Calculated properties

crystal	symmetry	system	method	remark	result
bare bixbyite In2O3(111)	-	surface O atom (bonded to 3 In, and to Hf of the adsorbate; 0.4 Å below the adsorbate-free surface's top heavy atom) beside intact adsorbed Hf(NMe2)4, coverage 0.56 per nm²	HSE06 ΔSCF on r2SCAN+rVV10 geometries	its lab check passed, but had no case like this	core-level O 1s binding energy (from the vacuum level of the adsorbate-free surface, calibrated to one measured line) 535.09 eV; core-level O 1s binding-energy shift (relative to the substrate's own line) 0.18 eV
the reaction HCOOH* → COOH* + H* on Ir(211) precovered with 1.6 (Cp) per nm²	-	1.82 nm² cell	rev-vdW-DF2	this method missed its lab check on clean surfaces' barriers; the clean surface's cell may differ in width; the clean surface's value is doubtful	energy of the transition state less that on the clean surface, both relative to the gas 0.11 eV
CHOH on Ru(0001) + 1.9 chd/nm² precoverage	-	1.59 nm² cell, chd: 1,3-cyclohexadiene	r2SCAN+rVV10//rev-vdW-DF2	the same calculation in rev-vdW-DF2 missed its lab check on clean surfaces; an adsorbed state may be short-lived; the clean surface's cell may differ in width	change in adsorption energy from the clean surface (positive if weaker) 0.11 eV
reaction CoCp2(g) + 2 SiH3N(CH3)2(g) → CoSi2(s) + 2 CH3NCH2(g) + 5 C2H2(g) + 4 H2(g)	-	-	r2SCAN+rVV10//rev-vdW-DF2	this method missed its lab check, putting depositions too far uphill	electronic reaction energy 12.40 eV; reaction free energy with each gas at 1 bar (200 °C) 6.06 eV; reaction free energy with each gas at 1 bar (300 °C) 4.92 eV; reaction free energy with each gas at 1 bar (400 °C) 3.77 eV
SiH₃SiH₂ adsorbed on Si-terminated Mo₃Si(110) precovered with 8.9 Cl per nm²	-	1.35 nm² of surface per periodic cell	RPBE//rev-vdW-DF2	the same calculation in rev-vdW-DF2 missed its lab check on clean surfaces; the layer rearranges into a higher form than its reference, and a lower one may exist; an adsorbate has partly split	change in adsorption energy from the clean surface (positive if weaker) 2.99 eV
amorphous ternary oxide containing indium and zinc in a mole ratio of 5 to 1	-	H atom (neighbours In at 1.77 Å (which has 5 O), In at 1.89 Å (5 O); nearest O at 2.64 and 2.66 Å) at interstitial H (charge -1; as H on metal; nearest metals In at 1.8 Å, In at 1.9 Å, In at 3.0 Å, In at 3.5 Å and Zn at 3.6 Å)	LAK on r2SCAN geometries	such values missed their lab check, which had only other elements; a learned potential made the glass; usually not the lowest form at this charge	quadrupole coupling C_Q of ²H 0.089 MHz; field-gradient asymmetry η 0.10
zinc selenide	-	selenium divacancy, charge +2, atom: Se with 4 Zn at 2.38 to 2.53 Å, 4.0 Å from the defect	HSE06 ΔSCF on r2SCAN geometries	such values missed their lab check, which had only other elements	core-level Se 3d binding-energy shift (relative to the perfect crystal) 0.93 eV
clean bixbyite Y₂O₃(111)	-	reaction Y* + 3 HCl(g) + 2 N2H4(g) → Y vacancy holding 3 H + YCl3(N2H4)2(g) at a top Y atom (originally bonded to 5 O), simulation cell with a 1.94 nm² cross-section parallel to the surface	ωB97M-V//r2SCAN+rVV10	not checked against measurements	overall reaction energy per atom removed -3.02 eV
amorphous ternary oxide containing indium and gallium in a mole ratio of 1 to 1	-	O atom (neighbours In at 2.22 Å (which has 5 O), In at 2.24 Å (5 O), Ga at 2.24 Å (5 O), In at 2.30 Å (5 O); 2.42 Å from the defect) at an O vacancy (charge +2; the missing O was bonded to 2 In and 1 Ga; nearest metals In at 1.9 Å, In at 2.3 Å, Ga at 2.6 Å, Ga at 3.1 Å and In at 3.2 Å)	HSE06 ΔSCF on r2SCAN geometries	not checked against measurements; a learned potential made the glass; without the cell's charged background, about 0.2 eV higher per unit of positive charge	core-level O 1s binding-energy shift (relative to its element's mean in the defect-free film) 0.00 eV
hafnia	Pca2₁	substitutional Al on the Hf site complexed with substitutional N on the O site, charge -1, spin 1/2, on the O site with 3 Hf at a mean 2.10 Å, about C1 symmetry, nucleus: O with 3 Hf at 2.04 to 2.14 Å, 2.88 Å from the atom with the most spin	r2SCAN on HSE06 geometries	the electron may be partly the host's own	quadrupole coupling eQVzz/h of ¹⁷O 1.80 MHz; net spin on the atom (in its Voronoi cell) 0.019 electrons
homogeneous gas reaction in which GeH₂Cl₂ and AlH₃ swap ligands to yield GeH₃Cl and AlH₂Cl	-	-	ωB97X-D3(BJ)	-	Ge-Cl distance (reacting bond in the first reactant) 2.14 Å; Ge-Cl Mayer bond order (reacting bond in the first reactant) 1.05; Hirshfeld charge on the Ge in the first reactant 0.38 e; Al-H distance (reacting bond in the second reactant) 1.59 Å; Al-H Mayer bond order (reacting bond in the second reactant) 0.95; Hirshfeld charge on the Al in the second reactant 0.49 e
alpha-Al2O3	R-3c	Ca on Al's site next to interstitial Cu, charge 0	DFT-r2SCAN	such values missed their lab check, which had only other elements	initial-state Al 2p binding-energy shift from the perfect crystal (one atom 0.3 Å from the defect's centre) -0.02 eV; initial-state Al 2p binding-energy shift from the perfect crystal (one atom 4.7 Å from the defect's centre) 0.34 eV
aqueous conversion of [Hf(C9H6NO)(OH)(H2O)5]²⁺ (dodecahedral, singlet, ligand bound by 1 phenolic O and 1 ring N) to [Hf(C9H7NO)(OH)2(H2O)3]²⁺ (octahedral, singlet, ligand bound by 1 phenolic O, protonated at ring N)	-	balanced by liquid water; ligand, in any protonation state: 8-hydroxyquinolinate	PBE0-D3(BJ)/SMD//B3LYP-D4 with no outer waters	not checked against measurements	standard Gibbs energy change at 25 °C -15.6 kJ/mol
hydroxylated α-cristobalite SiO₂(101) (single silanols, 4.9 OH/nm²)	-	reaction O-SiCl3* + H2O + pyridine → O-SiCl2(OH)* + pyridine·HCl (co-reactant's ligand exchange; following O-H* + SiCl4 → O-SiCl3* + HCl; the grafted Si is bonded to one O of the surface), calculated in a cell of 1.63 square nanometers	HSE06-D3(BJ)//r2SCAN+rVV10	r2SCAN+rVV10 missed its lab check on barriers; a higher saddle may lie on the way; the saddle covers only a later part of the step	activation barrier (from the adsorbed state) 0.25 eV; transition-state energy (relative to the separated reactants) -1.51 eV; overall barrier (largest rise from any state to a later one, desorption included) 1.52 eV
gallium arsenide	-	substitutional Si on the As site complexed with substitutional Si on the As site, most stable configuration of each charge state	DD-r2SCAN	the pair may not be bound	lowest principal value of the elastic dipole (positive if it expands the crystal) (charge -2, Fermi level at the valence band top) -0.3 eV; middle principal value of the elastic dipole (positive if it expands the crystal) (charge -2, Fermi level at the valence band top) -0.2 eV; highest principal value of the elastic dipole (positive if it expands the crystal) (charge -2, Fermi level at the valence band top) -0.2 eV
amorphous In-Ga-Zn oxide (In:Ga:Zn = 3:1:1)	-	O atom (bonded to 3 In and 1 Zn; 3.78 Å from the defect) at interstitial H (charge -1; as a hydroxyl; nearest metals In at 2.4 Å, In at 2.7 Å, In at 2.7 Å, In at 3.0 Å and Ga at 3.2 Å)	DFT-r2SCAN	such values missed their lab check; a learned potential made the glass; the structure isn't a minimum in HSE06; it may ionize in a larger cell; metals trap two of the electrons, and in HSE06 such forms are almost never as stable as charge +1	quadrupole coupling C_Q of ¹⁷O -2.76 MHz; field-gradient asymmetry η 0.21